Relaxed structures from a DFT study of one impact of a neutral 50 eV Ar atom on Si(100)-(2×1), with one Cl on each dimer atom; on a line that passes 0.91 Å from Cl 1.9 Å above the top and 1.65 Å from Si 1.2 Å below the top

They can include metastable forms, forms that only their symmetry keeps from distorting, and reference structures, such as a clean host or a free molecule. Many lattices were held, and may come from another functional. Learned potentials proposed many of the starting structures, and made any amorphous part.

A slab after an impact (15 Cl, 32 H and 144 Si atoms, net moment 1 μB), relaxed in r2SCAN with the first 64 atoms held:
191
Lattice="10.8715 10.8715 0 -10.8715 10.8715 0 0 0 27.6" pbc="T T F"
H 0.805 0.805 2.004
H 1.913 1.913 2.004
H -1.914 3.522 2
H 3.523 3.523 2.004
H -0.804 4.632 2
H 4.63 4.63 2.004
H -4.63 6.241 2.004
H 0.804 6.24 2
H 6.241 6.241 2.004
H -3.523 7.348 2.004
H 1.914 7.35 2
H 7.348 7.348 2.004
H -7.35 8.958 2
H -1.913 8.959 2.004
H 3.522 8.958 2
H 8.959 8.959 2.004
H -6.24 10.068 2
H -0.805 10.066 2.004
H 4.632 10.068 2
H 10.066 10.066 2.004
H -4.632 11.675 2
H 0.805 11.677 2.004
H 6.24 11.675 2
H -3.522 12.786 2
H 1.913 12.784 2.004
H 7.35 12.786 2
H -1.914 14.393 2
H 3.523 14.395 2.004
H -0.804 15.503 2
H 4.63 15.502 2.004
H 0.804 17.111 2
H 1.914 18.221 2
Si 0 0 2.927
Si -2.718 2.718 2.927
Si 2.718 2.718 2.927
Si -5.436 5.436 2.927
Si 0 5.436 2.927
Si 5.436 5.436 2.927
Si -8.154 8.154 2.927
Si -2.718 8.154 2.927
Si 2.718 8.154 2.927
Si 8.154 8.154 2.927
Si -5.436 10.872 2.927
Si 0 10.872 2.927
Si 5.436 10.872 2.927
Si -2.718 13.589 2.927
Si 2.718 13.589 2.927
Si 0 16.307 2.927
Si -1.359 1.359 4.286
Si -4.077 4.077 4.286
Si 1.359 4.077 4.286
Si -6.795 6.795 4.286
Si -1.359 6.795 4.286
Si 4.077 6.795 4.286
Si -9.513 9.513 4.286
Si -4.077 9.513 4.286
Si 1.359 9.513 4.286
Si 6.795 9.513 4.286
Si -6.795 12.231 4.286
Si -1.359 12.231 4.286
Si 4.077 12.231 4.286
Si -4.077 14.948 4.286
Si 1.359 14.948 4.286
Si -1.359 17.666 4.286
Si -2.718 5.435 5.624
Si 0.001 8.152 5.623
Si -8.155 10.87 5.625
Si 2.717 10.871 5.624
Si -5.436 13.59 5.623
Si 0.001 13.589 5.65
Si 5.437 13.59 5.623
Si -2.719 16.308 5.624
Si 0.001 19.024 5.624
Si -0.001 2.719 5.65
Si 2.717 5.435 5.65
Si -5.436 8.154 5.65
Si 5.435 8.155 5.652
Si -2.716 10.871 5.651
Si 8.154 10.873 5.651
Si 2.719 16.308 5.65
Si -1.375 4.091 6.991
Si -4.062 6.779 6.99
Si 1.344 6.809 6.991
Si -6.81 9.527 6.99
Si -1.341 9.498 6.991
Si 4.062 9.527 6.992
Si -9.5 12.215 6.99
Si -4.092 12.245 6.989
Si 1.374 12.216 6.991
Si 6.779 12.246 6.992
Si -6.781 14.932 6.991
Si 4.093 14.933 6.99
Si -1.373 14.964 6.988
Si -4.063 17.653 6.99
Si 1.344 17.68 6.991
Si -1.343 20.37 6.99
Si -2.744 2.745 8.347
Si -5.407 5.406 8.345
Si -0.031 5.465 8.343
Si -2.688 8.126 8.343
Si -8.183 8.181 8.343
Si 2.693 8.178 8.346
Si -10.845 10.844 8.347
Si 0.031 10.843 8.348
Si -5.463 10.898 8.342
Si 5.407 10.902 8.344
Si -8.131 13.563 8.344
Si -2.742 13.615 8.341
Si 2.746 13.562 8.344
Si -5.409 16.281 8.343
Si -0.028 16.334 8.344
Si -2.691 19 8.344
Si 1.351 4.075 9.611
Si -6.794 6.794 9.611
Si 4.078 6.793 9.617
Si -4.077 9.511 9.609
Si 6.796 9.518 9.61
Si -1.358 12.229 9.611
Si 9.512 12.228 9.617
Si 1.36 14.949 9.61
Si -4.074 4.076 9.786
Si -1.356 6.798 9.786
Si -9.513 9.511 9.784
Si 1.365 9.511 9.786
Si -6.8 12.227 9.779
Si 4.076 12.232 9.786
Si -4.077 14.946 9.776
Si -1.356 17.67 9.781
Si -0.001 2.716 10.935
Si 2.716 5.433 10.932
Si -5.434 8.152 10.932
Si 5.439 8.153 10.931
Si -2.716 10.868 10.93
Si 8.154 10.869 10.935
Si 0.002 13.589 10.929
Si 2.718 16.307 10.931
Si -2.715 5.437 11.176
Si 0.004 8.155 11.181
Si -8.156 10.872 11.178
Si 2.715 10.874 11.182
Si -5.434 13.584 11.162
Si 5.436 13.589 11.177
Si -2.715 16.305 11.161
Si 0 19.026 11.178
Si 1.29 1.425 12.421
Si -1.292 4.009 12.419
Si 4.016 4.136 12.405
Si 1.428 6.724 12.42
Si -4.143 6.86 12.416
Si 6.737 6.857 12.401
Si -6.727 9.445 12.414
Si 4.149 9.443 12.417
Si -1.425 9.581 12.421
Si 9.445 9.576 12.422
Si -4.012 12.162 12.405
Si 6.862 12.161 12.416
Si 1.289 12.302 12.422
Si -1.291 14.883 12.405
Si 4.011 15.016 12.415
Si 1.426 17.598 12.414
Si -2.214 2.212 13.623
Si 2.224 3.22 13.621
Si 0.508 4.925 13.623
Si -5.94 5.941 13.622
Si 4.926 5.949 13.557
Si -7.65 7.649 13.62
Si 3.235 7.639 13.618
Si 7.647 8.649 13.62
Si -3.221 8.655 13.623
Si -4.928 10.366 13.616
Si 5.943 10.366 13.623
Si -0.513 11.383 13.627
Si 10.366 11.374 13.625
Si -2.224 13.095 13.609
Si 2.214 14.099 13.621
Si 0.501 15.803 13.62
Cl -2.758 13.629 15.53
Cl -2.698 2.697 15.566
Cl 2.744 2.764 15.565
Cl 0.018 5.41 15.563
Cl -5.454 5.459 15.567
Cl -8.134 8.141 15.563
Cl 2.738 8.131 15.561
Cl 8.09 8.115 15.563
Cl -2.736 8.172 15.567
Cl -5.41 10.857 15.558
Cl -0.032 10.906 15.574
Cl 5.459 10.851 15.569
Cl 10.847 10.887 15.57
Cl 2.7 13.611 15.56
Cl 0.013 16.289 15.563

A slab (16 Cl, 32 H and 144 Si atoms), relaxed in PBEsol with the first 64 atoms held:
192
Lattice="10.8715 10.8715 0 -10.8715 10.8715 0 0 0 27.6" pbc="T T F"
H 0.805 0.805 2.004
H 1.913 1.913 2.004
H -1.914 3.522 2
H 3.523 3.523 2.004
H -0.804 4.632 2
H 4.63 4.63 2.004
H -4.63 6.241 2.004
H 0.804 6.24 2
H 6.241 6.241 2.004
H -3.523 7.348 2.004
H 1.914 7.35 2
H 7.348 7.348 2.004
H -7.35 8.958 2
H -1.913 8.959 2.004
H 3.522 8.958 2
H 8.959 8.959 2.004
H -6.24 10.068 2
H -0.805 10.066 2.004
H 4.632 10.068 2
H 10.066 10.066 2.004
H -4.632 11.675 2
H 0.805 11.677 2.004
H 6.24 11.675 2
H -3.522 12.786 2
H 1.913 12.784 2.004
H 7.35 12.786 2
H -1.914 14.393 2
H 3.523 14.395 2.004
H -0.804 15.503 2
H 4.63 15.502 2.004
H 0.804 17.111 2
H 1.914 18.221 2
Si 0 0 2.927
Si -2.718 2.718 2.927
Si 2.718 2.718 2.927
Si -5.436 5.436 2.927
Si 0 5.436 2.927
Si 5.436 5.436 2.927
Si -8.154 8.154 2.927
Si -2.718 8.154 2.927
Si 2.718 8.154 2.927
Si 8.154 8.154 2.927
Si -5.436 10.872 2.927
Si 0 10.872 2.927
Si 5.436 10.872 2.927
Si -2.718 13.589 2.927
Si 2.718 13.589 2.927
Si 0 16.307 2.927
Si -1.359 1.359 4.286
Si -4.077 4.077 4.286
Si 1.359 4.077 4.286
Si -6.795 6.795 4.286
Si -1.359 6.795 4.286
Si 4.077 6.795 4.286
Si -9.513 9.513 4.286
Si -4.077 9.513 4.286
Si 1.359 9.513 4.286
Si 6.795 9.513 4.286
Si -6.795 12.231 4.286
Si -1.359 12.231 4.286
Si 4.077 12.231 4.286
Si -4.077 14.948 4.286
Si 1.359 14.948 4.286
Si -1.359 17.666 4.286
Si -2.724 5.442 5.625
Si -0.006 8.16 5.625
Si -8.16 10.878 5.625
Si 2.712 10.878 5.625
Si -5.442 13.596 5.625
Si 5.43 13.596 5.625
Si -2.724 16.313 5.625
Si -0.006 19.031 5.625
Si -0.006 2.724 5.659
Si 2.712 5.441 5.659
Si -5.441 8.159 5.659
Si 5.43 8.159 5.659
Si -2.723 10.877 5.659
Si 8.148 10.877 5.659
Si -0.006 13.595 5.659
Si 2.712 16.313 5.659
Si -1.383 4.101 6.997
Si -4.067 6.785 7.001
Si 1.335 6.819 6.997
Si -6.819 9.537 6.997
Si -1.349 9.503 7.001
Si 4.052 9.537 6.997
Si -9.503 12.221 7.001
Si 1.368 12.221 7.001
Si -4.101 12.255 6.997
Si 6.77 12.255 6.997
Si -6.785 14.939 7.001
Si 4.086 14.939 7.001
Si -1.383 14.973 6.997
Si -4.067 17.657 7.001
Si 1.334 17.691 6.997
Si -1.349 20.375 7.001
Si -2.761 2.761 8.354
Si -5.42 5.42 8.359
Si -0.043 5.479 8.354
Si -2.702 8.138 8.359
Si -8.197 8.197 8.354
Si 2.674 8.197 8.354
Si -10.856 10.856 8.359
Si -5.479 10.915 8.354
Si 0.016 10.856 8.359
Si 5.392 10.915 8.354
Si -8.138 13.574 8.359
Si -2.761 13.633 8.354
Si 2.733 13.574 8.359
Si -5.42 16.292 8.359
Si -0.043 16.351 8.354
Si -2.702 19.01 8.359
Si -1.375 1.375 9.623
Si 1.343 4.093 9.623
Si -6.811 6.811 9.623
Si 4.061 6.811 9.623
Si -4.093 9.529 9.623
Si 6.778 9.529 9.623
Si -1.375 12.247 9.623
Si 1.343 14.965 9.623
Si -4.091 4.091 9.799
Si -1.373 6.808 9.799
Si -9.526 9.526 9.799
Si 1.345 9.526 9.799
Si -6.808 12.244 9.799
Si 4.063 12.244 9.799
Si -4.091 14.962 9.799
Si -1.373 17.68 9.799
Si -0.015 2.733 10.949
Si 2.703 5.451 10.949
Si -5.451 8.169 10.949
Si 5.42 8.169 10.949
Si -2.733 10.887 10.949
Si 8.138 10.887 10.949
Si -0.015 13.605 10.949
Si 2.703 16.323 10.949
Si -2.738 5.456 11.186
Si -0.02 8.174 11.186
Si -8.174 10.892 11.186
Si 2.698 10.892 11.186
Si -5.456 13.61 11.186
Si 5.416 13.61 11.186
Si -2.738 16.328 11.186
Si -0.02 19.045 11.186
Si 1.276 1.441 12.433
Si -1.314 4.032 12.422
Si 3.994 4.159 12.433
Si 1.404 6.75 12.422
Si -4.159 6.877 12.433
Si 6.712 6.877 12.433
Si -6.75 9.468 12.422
Si 4.122 9.468 12.422
Si -1.442 9.595 12.433
Si 9.43 9.595 12.433
Si -4.032 12.186 12.422
Si 6.84 12.186 12.422
Si 1.276 12.313 12.433
Si -1.314 14.903 12.422
Si 3.994 15.031 12.433
Si 1.404 17.621 12.422
Si -0.526 0.526 13.632
Si -2.233 2.233 13.626
Si 2.192 3.244 13.632
Si 0.485 4.951 13.626
Si -5.962 5.962 13.632
Si 4.91 5.962 13.632
Si -7.67 7.669 13.626
Si 3.202 7.669 13.626
Si -3.244 8.68 13.632
Si 7.627 8.68 13.632
Si -4.952 10.388 13.626
Si 5.92 10.388 13.626
Si -0.526 11.397 13.632
Si -2.233 13.105 13.626
Si 2.192 14.115 13.632
Si 0.485 15.823 13.626
Cl -0.041 0.04 15.58
Cl -2.723 2.724 15.573
Cl 2.678 2.758 15.58
Cl -0.007 5.442 15.572
Cl -5.476 5.476 15.58
Cl 5.395 5.476 15.58
Cl -8.161 8.16 15.572
Cl -2.758 8.194 15.58
Cl 2.711 8.16 15.572
Cl 8.113 8.194 15.58
Cl -5.444 10.879 15.572
Cl -0.041 10.912 15.58
Cl 5.428 10.88 15.572
Cl -2.723 13.595 15.573
Cl 2.678 13.63 15.58
Cl -0.007 16.314 15.572

A slab after an impact (15 Cl, 32 H and 144 Si atoms, net moment 1 μB), relaxed in PBEsol with the first 64 atoms held:
191
Lattice="10.8715 10.8715 0 -10.8715 10.8715 0 0 0 27.6" pbc="T T F"
H 0.805 0.805 2.004
H 1.913 1.913 2.004
H -1.914 3.522 2
H 3.523 3.523 2.004
H -0.804 4.632 2
H 4.63 4.63 2.004
H -4.63 6.241 2.004
H 0.804 6.24 2
H 6.241 6.241 2.004
H -3.523 7.348 2.004
H 1.914 7.35 2
H 7.348 7.348 2.004
H -7.35 8.958 2
H -1.913 8.959 2.004
H 3.522 8.958 2
H 8.959 8.959 2.004
H -6.24 10.068 2
H -0.805 10.066 2.004
H 4.632 10.068 2
H 10.066 10.066 2.004
H -4.632 11.675 2
H 0.805 11.677 2.004
H 6.24 11.675 2
H -3.522 12.786 2
H 1.913 12.784 2.004
H 7.35 12.786 2
H -1.914 14.393 2
H 3.523 14.395 2.004
H -0.804 15.503 2
H 4.63 15.502 2.004
H 0.804 17.111 2
H 1.914 18.221 2
Si 0 0 2.927
Si -2.718 2.718 2.927
Si 2.718 2.718 2.927
Si -5.436 5.436 2.927
Si 0 5.436 2.927
Si 5.436 5.436 2.927
Si -8.154 8.154 2.927
Si -2.718 8.154 2.927
Si 2.718 8.154 2.927
Si 8.154 8.154 2.927
Si -5.436 10.872 2.927
Si 0 10.872 2.927
Si 5.436 10.872 2.927
Si -2.718 13.589 2.927
Si 2.718 13.589 2.927
Si 0 16.307 2.927
Si -1.359 1.359 4.286
Si -4.077 4.077 4.286
Si 1.359 4.077 4.286
Si -6.795 6.795 4.286
Si -1.359 6.795 4.286
Si 4.077 6.795 4.286
Si -9.513 9.513 4.286
Si -4.077 9.513 4.286
Si 1.359 9.513 4.286
Si 6.795 9.513 4.286
Si -6.795 12.231 4.286
Si -1.359 12.231 4.286
Si 4.077 12.231 4.286
Si -4.077 14.948 4.286
Si 1.359 14.948 4.286
Si -1.359 17.666 4.286
Si -0.001 2.718 5.646
Si -2.717 5.434 5.617
Si 2.718 5.436 5.646
Si -5.436 8.153 5.645
Si 0.002 8.152 5.619
Si 5.436 8.154 5.645
Si -8.155 10.872 5.618
Si -2.717 10.871 5.645
Si 2.72 10.869 5.619
Si 8.153 10.873 5.645
Si -5.436 13.59 5.619
Si 0 13.589 5.645
Si 5.437 13.589 5.617
Si -2.719 16.308 5.619
Si 2.718 16.308 5.645
Si -0.001 19.027 5.618
Si -1.375 4.09 6.982
Si -4.061 6.778 6.978
Si 1.346 6.809 6.984
Si -6.812 9.527 6.979
Si -1.341 9.497 6.979
Si 4.063 9.525 6.984
Si -9.499 12.217 6.982
Si -4.093 12.244 6.978
Si 1.377 12.216 6.979
Si 6.781 12.247 6.982
Si -6.78 14.934 6.983
Si 4.094 14.934 6.979
Si -1.373 14.964 6.979
Si -4.062 17.653 6.982
Si 1.343 17.684 6.978
Si -1.344 20.372 6.981
Si -2.743 2.743 8.336
Si -5.404 5.406 8.329
Si -0.03 5.464 8.33
Si -2.688 8.124 8.326
Si -8.183 8.183 8.33
Si 2.695 8.176 8.337
Si -10.844 10.845 8.333
Si 0.033 10.841 8.328
Si -5.466 10.9 8.327
Si 5.408 10.901 8.329
Si -8.129 13.564 8.332
Si -2.746 13.617 8.326
Si 2.75 13.561 8.327
Si -5.409 16.281 8.333
Si -0.029 16.338 8.327
Si -2.691 19.001 8.331
Si 1.35 4.073 9.596
Si -6.792 6.795 9.586
Si 4.08 6.789 9.609
Si -4.076 9.512 9.583
Si 6.798 9.519 9.595
Si -1.356 12.23 9.584
Si 9.514 12.227 9.604
Si 1.363 14.951 9.583
Si -4.075 4.076 9.766
Si -1.359 6.796 9.764
Si -9.513 9.513 9.766
Si 1.362 9.51 9.766
Si -6.798 12.229 9.762
Si 4.077 12.229 9.764
Si -4.076 14.948 9.76
Si -1.358 17.67 9.762
Si 0.001 2.715 10.921
Si 2.714 5.432 10.92
Si -5.432 8.154 10.904
Si 5.438 8.156 10.919
Si -2.714 10.869 10.9
Si 8.154 10.868 10.922
Si 0.005 13.589 10.9
Si 2.721 16.308 10.904
Si -2.715 5.435 11.147
Si 0.002 8.151 11.148
Si -8.154 10.872 11.148
Si 2.72 10.87 11.148
Si -5.433 13.585 11.139
Si 5.437 13.587 11.148
Si -2.713 16.305 11.139
Si -0.001 19.026 11.149
Si 1.299 1.419 12.398
Si -1.295 4.014 12.392
Si 4.018 4.127 12.381
Si 1.419 6.728 12.395
Si -4.139 6.857 12.381
Si 6.745 6.854 12.38
Si -6.73 9.448 12.378
Si 4.144 9.454 12.393
Si -1.422 9.576 12.38
Si 9.453 9.573 12.399
Si -4.012 12.162 12.373
Si 6.858 12.168 12.392
Si 1.294 12.293 12.381
Si -1.291 14.883 12.373
Si 4.014 15.012 12.381
Si 1.425 17.602 12.378
Si 4.91 5.964 13.489
Si -0.507 0.508 13.589
Si -2.213 2.215 13.588
Si 2.217 3.224 13.59
Si 0.505 4.928 13.592
Si -5.942 5.942 13.58
Si -7.648 7.649 13.579
Si 3.229 7.644 13.58
Si -3.224 8.66 13.579
Si 7.647 8.656 13.59
Si -4.93 10.366 13.576
Si 5.945 10.368 13.591
Si -0.509 11.379 13.579
Si -2.217 13.088 13.571
Si 2.21 14.096 13.577
Si 0.505 15.803 13.576
Cl -0.03 0.03 15.542
Cl -2.697 2.696 15.538
Cl 2.733 2.784 15.544
Cl 0.023 5.409 15.541
Cl -5.46 5.461 15.53
Cl -8.135 8.138 15.526
Cl 2.755 8.12 15.538
Cl 8.078 8.139 15.545
Cl -2.74 8.181 15.529
Cl 5.463 10.843 15.543
Cl -5.416 10.856 15.523
Cl -0.024 10.896 15.527
Cl -2.726 13.597 15.51
Cl 2.692 13.615 15.526
Cl 0.014 16.292 15.523

A slab (16 Cl, 32 H and 144 Si atoms), relaxed in RPBE with the first 64 atoms held:
192
Lattice="10.8715 10.8715 0 -10.8715 10.8715 0 0 0 27.6" pbc="T T F"
H 0.805 0.805 2.004
H 1.913 1.913 2.004
H -1.914 3.522 2
H 3.523 3.523 2.004
H -0.804 4.632 2
H 4.63 4.63 2.004
H -4.63 6.241 2.004
H 0.804 6.24 2
H 6.241 6.241 2.004
H -3.523 7.348 2.004
H 1.914 7.35 2
H 7.348 7.348 2.004
H -7.35 8.958 2
H -1.913 8.959 2.004
H 3.522 8.958 2
H 8.959 8.959 2.004
H -6.24 10.068 2
H -0.805 10.066 2.004
H 4.632 10.068 2
H 10.066 10.066 2.004
H -4.632 11.675 2
H 0.805 11.677 2.004
H 6.24 11.675 2
H -3.522 12.786 2
H 1.913 12.784 2.004
H 7.35 12.786 2
H -1.914 14.393 2
H 3.523 14.395 2.004
H -0.804 15.503 2
H 4.63 15.502 2.004
H 0.804 17.111 2
H 1.914 18.221 2
Si 0 0 2.927
Si -2.718 2.718 2.927
Si 2.718 2.718 2.927
Si -5.436 5.436 2.927
Si 0 5.436 2.927
Si 5.436 5.436 2.927
Si -8.154 8.154 2.927
Si -2.718 8.154 2.927
Si 2.718 8.154 2.927
Si 8.154 8.154 2.927
Si -5.436 10.872 2.927
Si 0 10.872 2.927
Si 5.436 10.872 2.927
Si -2.718 13.589 2.927
Si 2.718 13.589 2.927
Si 0 16.307 2.927
Si -1.359 1.359 4.286
Si -4.077 4.077 4.286
Si 1.359 4.077 4.286
Si -6.795 6.795 4.286
Si -1.359 6.795 4.286
Si 4.077 6.795 4.286
Si -9.513 9.513 4.286
Si -4.077 9.513 4.286
Si 1.359 9.513 4.286
Si 6.795 9.513 4.286
Si -6.795 12.231 4.286
Si -1.359 12.231 4.286
Si 4.077 12.231 4.286
Si -4.077 14.948 4.286
Si 1.359 14.948 4.286
Si -1.359 17.666 4.286
Si -2.73 5.447 5.649
Si -0.012 8.165 5.649
Si -8.166 10.883 5.649
Si 2.706 10.883 5.649
Si -5.448 13.601 5.649
Si 5.424 13.601 5.649
Si -2.73 16.319 5.649
Si -0.012 19.037 5.649
Si -0.007 2.725 5.676
Si 2.71 5.443 5.676
Si -5.443 8.161 5.676
Si 5.428 8.161 5.676
Si -2.725 10.879 5.676
Si 8.146 10.879 5.676
Si -0.007 13.597 5.676
Si 2.71 16.315 5.676
Si -1.384 4.102 7.036
Si -4.073 6.79 7.041
Si 1.334 6.82 7.036
Si -6.82 9.538 7.036
Si -1.355 9.508 7.041
Si 4.052 9.538 7.036
Si -9.509 12.226 7.041
Si 1.363 12.226 7.041
Si -4.102 12.256 7.036
Si 6.77 12.256 7.036
Si -6.791 14.944 7.041
Si 4.081 14.944 7.041
Si -1.384 14.974 7.036
Si -4.073 17.662 7.041
Si 1.334 17.691 7.036
Si -1.355 20.38 7.041
Si -2.751 2.751 8.412
Si -5.415 5.415 8.418
Si -0.033 5.469 8.412
Si -2.697 8.133 8.418
Si -8.186 8.186 8.412
Si 2.685 8.186 8.412
Si -10.851 10.85 8.418
Si -5.468 10.904 8.412
Si 0.02 10.85 8.418
Si 5.403 10.904 8.412
Si -8.133 13.568 8.418
Si -2.75 13.622 8.412
Si 2.739 13.568 8.418
Si -5.415 16.286 8.418
Si -0.033 16.34 8.412
Si -2.697 19.004 8.418
Si -1.366 1.366 9.707
Si 1.352 4.084 9.707
Si -6.802 6.802 9.708
Si 4.07 6.802 9.708
Si -4.084 9.52 9.707
Si 6.788 9.52 9.707
Si -1.366 12.238 9.707
Si 1.352 14.956 9.707
Si -4.082 4.082 9.873
Si -1.364 6.8 9.874
Si -9.517 9.517 9.873
Si 1.354 9.517 9.873
Si -6.8 12.235 9.873
Si 4.072 12.235 9.873
Si -4.082 14.953 9.873
Si -1.364 17.671 9.874
Si -0.01 2.728 11.053
Si 2.707 5.446 11.053
Si -5.446 8.164 11.053
Si 5.426 8.164 11.053
Si -2.728 10.882 11.053
Si 8.143 10.882 11.053
Si -0.01 13.6 11.053
Si 2.707 16.318 11.053
Si -2.727 5.445 11.284
Si -0.009 8.163 11.284
Si -8.163 10.881 11.283
Si 2.709 10.88 11.283
Si -5.445 13.598 11.283
Si 5.427 13.599 11.283
Si -2.727 16.317 11.283
Si -0.009 19.034 11.284
Si 1.285 1.433 12.549
Si 4.003 4.151 12.549
Si -4.151 6.869 12.549
Si 6.721 6.869 12.549
Si -1.433 9.586 12.549
Si 9.439 9.586 12.549
Si 1.285 12.304 12.549
Si 4.003 15.022 12.549
Si -1.305 4.023 12.554
Si 1.413 6.741 12.555
Si -6.74 9.458 12.554
Si 4.131 9.458 12.554
Si -4.023 12.176 12.554
Si 6.849 12.176 12.554
Si -1.305 14.894 12.554
Si 1.413 17.612 12.555
Si -0.509 0.509 13.78
Si -2.228 2.228 13.785
Si 2.209 3.226 13.78
Si 0.49 4.946 13.785
Si -5.944 5.944 13.78
Si 4.927 5.944 13.78
Si -7.663 7.664 13.785
Si 3.208 7.664 13.785
Si -3.226 8.662 13.78
Si 7.645 8.662 13.78
Si -4.946 10.381 13.785
Si 5.926 10.382 13.785
Si -0.509 11.38 13.78
Si -2.228 13.099 13.785
Si 2.209 14.098 13.78
Si 0.49 15.817 13.785
Cl -0.023 0.024 15.746
Cl -2.742 2.741 15.738
Cl 2.693 2.742 15.746
Cl -5.46 5.459 15.746
Cl -0.023 5.459 15.739
Cl 5.412 5.459 15.746
Cl -8.176 8.178 15.739
Cl -2.742 8.178 15.747
Cl 2.696 8.178 15.739
Cl 8.129 8.178 15.747
Cl -5.458 10.894 15.739
Cl -0.024 10.896 15.746
Cl 5.413 10.894 15.739
Cl -2.742 13.612 15.738
Cl 2.693 13.614 15.746
Cl -0.023 16.33 15.739

A slab after an impact (15 Cl, 32 H and 144 Si atoms, net moment 1 μB), relaxed in RPBE with the first 64 atoms held:
191
Lattice="10.8715 10.8715 0 -10.8715 10.8715 0 0 0 27.6" pbc="T T F"
H 0.805 0.805 2.004
H 1.913 1.913 2.004
H -1.914 3.522 2
H 3.523 3.523 2.004
H -0.804 4.632 2
H 4.63 4.63 2.004
H -4.63 6.241 2.004
H 0.804 6.24 2
H 6.241 6.241 2.004
H -3.523 7.348 2.004
H 1.914 7.35 2
H 7.348 7.348 2.004
H -7.35 8.958 2
H -1.913 8.959 2.004
H 3.522 8.958 2
H 8.959 8.959 2.004
H -6.24 10.068 2
H -0.805 10.066 2.004
H 4.632 10.068 2
H 10.066 10.066 2.004
H -4.632 11.675 2
H 0.805 11.677 2.004
H 6.24 11.675 2
H -3.522 12.786 2
H 1.913 12.784 2.004
H 7.35 12.786 2
H -1.914 14.393 2
H 3.523 14.395 2.004
H -0.804 15.503 2
H 4.63 15.502 2.004
H 0.804 17.111 2
H 1.914 18.221 2
Si 0 0 2.927
Si -2.718 2.718 2.927
Si 2.718 2.718 2.927
Si -5.436 5.436 2.927
Si 0 5.436 2.927
Si 5.436 5.436 2.927
Si -8.154 8.154 2.927
Si -2.718 8.154 2.927
Si 2.718 8.154 2.927
Si 8.154 8.154 2.927
Si -5.436 10.872 2.927
Si 0 10.872 2.927
Si 5.436 10.872 2.927
Si -2.718 13.589 2.927
Si 2.718 13.589 2.927
Si 0 16.307 2.927
Si -1.359 1.359 4.286
Si -4.077 4.077 4.286
Si 1.359 4.077 4.286
Si -6.795 6.795 4.286
Si -1.359 6.795 4.286
Si 4.077 6.795 4.286
Si -9.513 9.513 4.286
Si -4.077 9.513 4.286
Si 1.359 9.513 4.286
Si 6.795 9.513 4.286
Si -6.795 12.231 4.286
Si -1.359 12.231 4.286
Si 4.077 12.231 4.286
Si -4.077 14.948 4.286
Si 1.359 14.948 4.286
Si -1.359 17.666 4.286
Si -2.719 5.435 5.649
Si 0.001 8.153 5.65
Si -8.154 10.871 5.649
Si 2.719 10.871 5.65
Si -5.436 13.589 5.649
Si 5.436 13.59 5.65
Si -2.718 16.308 5.649
Si 0 19.025 5.649
Si -0.001 2.718 5.679
Si 2.718 5.436 5.678
Si -5.436 8.153 5.679
Si 5.436 8.154 5.678
Si -2.718 10.871 5.678
Si 8.153 10.872 5.679
Si 0.001 13.589 5.678
Si 2.718 16.308 5.679
Si -1.376 4.091 7.041
Si -4.062 6.777 7.041
Si 1.343 6.809 7.042
Si -6.812 9.526 7.04
Si -1.344 9.495 7.04
Si 4.062 9.528 7.042
Si -9.498 12.215 7.04
Si -4.095 12.244 7.039
Si 1.375 12.214 7.04
Si 6.781 12.249 7.041
Si -6.78 14.934 7.04
Si 4.092 14.933 7.041
Si -1.373 14.964 7.039
Si -4.06 17.653 7.039
Si 1.344 17.682 7.041
Si -1.342 20.37 7.04
Si -2.742 2.743 8.424
Si -5.409 5.407 8.42
Si -0.031 5.463 8.418
Si -2.692 8.125 8.418
Si -8.181 8.18 8.421
Si 2.692 8.18 8.42
Si -10.844 10.845 8.419
Si 0.028 10.842 8.416
Si -5.465 10.895 8.416
Si 5.409 10.903 8.417
Si -8.13 13.565 8.416
Si -2.745 13.614 8.412
Si 2.744 13.562 8.418
Si -5.41 16.284 8.414
Si -0.025 16.334 8.417
Si -2.691 19.003 8.416
Si -1.354 1.357 9.719
Si 1.354 4.076 9.71
Si 4.079 6.796 9.713
Si -4.08 9.507 9.709
Si 6.798 9.521 9.709
Si -1.361 12.226 9.704
Si 1.358 14.946 9.712
Si 4.075 17.663 9.713
Si -4.076 4.076 9.88
Si -1.359 6.797 9.88
Si -9.514 9.514 9.879
Si 1.359 9.512 9.879
Si -6.8 12.228 9.871
Si 4.075 12.23 9.88
Si -4.077 14.948 9.866
Si -1.356 17.672 9.872
Si 0.005 2.718 11.065
Si 2.714 5.439 11.053
Si -5.437 8.149 11.059
Si 5.436 8.16 11.054
Si -2.719 10.867 11.052
Si 8.158 10.869 11.065
Si -0.002 13.583 11.053
Si 2.717 16.304 11.059
Si -2.718 5.437 11.292
Si 0.001 8.155 11.294
Si -8.157 10.875 11.291
Si 2.717 10.869 11.293
Si -5.435 13.586 11.271
Si 5.435 13.588 11.29
Si -2.714 16.306 11.271
Si -0.003 19.028 11.291
Si 4.018 4.138 12.535
Si 6.736 6.855 12.534
Si -4.016 12.166 12.543
Si -1.297 14.885 12.544
Si 1.299 1.424 12.574
Si -1.291 4.016 12.559
Si 1.428 6.734 12.561
Si -4.145 6.855 12.562
Si -6.734 9.448 12.551
Si 4.144 9.449 12.563
Si -1.426 9.58 12.56
Si 9.45 9.575 12.573
Si 6.86 12.167 12.558
Si 1.287 12.29 12.558
Si 4.012 15.01 12.56
Si 1.42 17.602 12.553
Si 4.939 5.934 13.727
Si -0.503 0.506 13.8
Si -2.221 2.226 13.789
Si 2.233 3.23 13.787
Si 0.503 4.941 13.789
Si 3.239 7.638 13.787
Si 7.644 8.641 13.785
Si -3.223 8.655 13.787
Si -4.941 10.375 13.778
Si 5.939 10.374 13.791
Si -0.513 11.378 13.797
Si -2.235 13.104 13.78
Si 2.214 14.084 13.784
Si 0.496 15.805 13.78
Si 4.929 16.807 13.793
Si 3.212 18.528 13.784
Cl -2.726 2.737 15.745
Cl 0.011 5.446 15.749
Cl 8.075 8.082 15.749
Cl -5.444 10.881 15.736
Cl 2.703 13.579 15.745
Cl -2.793 13.66 15.715
Cl -0.006 16.291 15.742
Cl 2.703 19.034 15.74
Cl -0.021 0.025 15.77
Cl 2.788 2.803 15.752
Cl 2.765 8.12 15.763
Cl -2.733 8.168 15.752
Cl -0.016 10.87 15.756
Cl 5.451 10.874 15.754
Cl 5.411 16.319 15.761
